Q: What does MACE-MPA-0 (machine-learned potential) give for tetragonal strontium molybdate ([001], [110] shear strain component = +3%)?
A: The E_strained − E_unstrained is 1.276 meV/atom and the shear stress component is 0.884 GPa.

Task: estimate the SevenNet-l3i5 (machine-learned potential) result for cubic strontium cobaltite ((111) biaxial strain, ε∥ = +2%, ε⊥ = 0).
Answer: E_strained − E_unstrained 7.990 meV/atom and half-trace of the in-plane stress tensor (compression negative) 5.545 GPa

Task: estimate the GGA-PBEsol result for a sheet of MoSe2 (+1% biaxial strain in its plane).
Answer: E_strained − E_unstrained 2.541 meV/atom and average in-plane stress (tensile positive) 1.396 N/m

Q: What does GGA-PBEsol give for FeCo₃ in C2/m, no. 12 ((001) plane strained biaxially by +2.4%) (remark: doubtful)?
A: The E_strained − E_unstrained is 10.32 meV/atom.

Task: estimate the MACE-MPA-0 (machine-learned potential) result for a two-dimensional (2D) nanosheet of MnCdCl₄ (ε_biax = +1.2% in plane).
Answer: E_strained − E_unstrained 1.612 meV/atom and average in-plane stress (tensile positive) 0.489 N/m

Task: estimate the GFN1-xTB (tight binding) result for ordered Sn₀.₂₅Ge₀.₆₂₅Si₀.₁₂₅ in I4̄2m, no. 121 ((001) plane strained biaxially by -2%).
Answer: E_strained − E_unstrained 5.853 meV/atom and half-trace of the in-plane stress tensor (compression negative) -1.817 GPa

Q: What does PET-OMAD-S (machine-learned potential) give for ordered W₀.₂₅Mo₀.₇₅N in C2/m, no. 12 ((001) plane strained biaxially by +1.5%)?
A: The E_strained − E_unstrained is 9.553 meV/atom and the half-trace of the in-plane stress tensor (compression negative) is 10.28 GPa.

Task: estimate the r²SCAN result for W3MoO12 in I4mm (+1.6% uniaxial strain along [001], other dimensions held).
Answer: E_strained − E_unstrained 1.323 meV/atom and uniaxial stress (tension positive) 2.200 GPa